Simulation summary

| compound | space group | case | theory | remark | result |
|---|---|---|---|---|---|
| In3Ni7(100) surface | C2/m, no. 12 | 19.5 Å thick film | BLYP | - | work function Φ 3.84 eV |
| LaAlGe | P63/mmc | In substituting for Al, 1 in 12 | DFT (LDA) | doubtful: it includes the strain energy of another functional's geometry | energy of substitution 0.36 eV |
| Sn3PtS8 | P2/m | sheet, 1 layer | rev-vdW-DF2 | - | E_vac − E_CBM 5.03 eV |
| MnAl3 | Fmmm | - | PBEsol+DMFT | - | largest long-lived d-shell local moment in the paramagnetic state 1.734 μ_B; highest instantaneous on-site magnetic moment of the d electrons 2.425 μ_B |
| Cd2OS(010) surface | Cm, no. 8 | 3.9 Å thick film | DFT-HSE06 | - | E_vac − E_CBM 3.72 eV |
| In4HgP4S(11-20) surface | R3m, no. 160 | 8.3 Å thick film | PET-MAD-S 1.6 (machine-learned potential) | - | surface energy per unit area 0.61 J m⁻² |
| VTi3N4 | Cmmm, no. 65 | - | DFT-HSE06 | - | mean density of states in a window of roughly ±0.4 eV centred on EF 0.360 states/eV per atom |
| Bi3AsS3 | P21/m, no. 11 | Ge atom occupying an As lattice site (Ge_As), 1 in every 4 substituted | DFT-PBEsol | - | energy of substitution 1.09 eV |
| Zn2SnGeW2O12 | P-3, no. 147 | - | DFT-PBEsol | - | electron effective mass m* 1.18 m0 |
| NiPdPt2Fe2Mn4 | I4mm, no. 107 | - | PET-OMat-S (machine-learned potential) | - | Hill-averaged shear modulus GH 49.51 GPa; Hill-averaged Young's modulus 131.7 GPa; maximum zone-centre vibrational frequency of the computational cell 275.5 cm-1; Hill-averaged Poisson ratio 0.330; longitudinal sound velocity vl (polycrystalline) 4.261 km/s; speed of sound (shear waves, polycrystal) 2.145 km/s |
| Ca2SnO4 (calcium orthostannate) | Pbam, no. 55 | P atom occupying a Sn lattice site (P_Sn), 1 in every 4 substituted | SCAN+rVV10 | doubtful: it includes the strain energy of another functional's geometry | energy of substitution 1.79 eV |
| Pt2Co(100) surface | I4/mmm, no. 139 | 5.4 Å thick film | r2SCAN+rVV10 | - | mean density of states in a window of roughly ±0.2 eV centred on EF 0.689 states/eV per atom; near-EF spin polarization -20.11 %; largest atomic spin magnetic moment 2.306 μ_B |
| In2B5N7 | Cm, no. 8 | Cd atom occupying an In lattice site (Cd_In) (site 2 of 2), 16.7% Cd doping | revPBE0 | - | calculated energy separation between the highest filled and lowest empty states 0.000 eV |
| ordered Sr0.5Ca0.5O2(010) surface | C2/m, no. 12 | 4.7 Å thick film | vdW-DF3-opt1 | - | ionization energy 3.80 eV |
| AlCuPtIr | F-43m, no. 216 | Au atom occupying a Pt lattice site (Au_Pt), 1 in every 8 substituted | DFT-PBEsol | - | mean density of states in a window of roughly ±0.4 eV centred on EF 0.374 states/eV per atom |
| spinel SnGe2N4 | - | neutral N vacancy (V_N), calculated in a cell of 28 atoms | DFT-r2SCAN | - | average outward displacement of the defect's nearest neighbors 0.009 Å; greatest distance moved by any host atom 0.263 Å |